First-principles data

Compound & System & Method & Remark & Shortest bond length Si-O [Å] & Longest bond length Si-O [Å] & Bond length Si-N (to the adsorbate) [Å] \\
\hline
dried non-crystalline SiO2 with strained, surface-exposed Si and free OH at an areal density of 1.4 nm⁻² & surface Si atom (bonded to 4 O, and to N of the adsorbate; 1.4 Å below the adsorbate-free surface's top heavy atom) beside intact adsorbed Hf(NEtMe)4, adsorbed at a surface density of 0.69 × 10¹⁴ per cm² & r2SCAN+rVV10 & one small patch, and a learned potential made the glass; the surface is metastable, as it has a lower form; at best metastable, as a reacted form is lower & 1.68 & 1.91 & 1.88 \\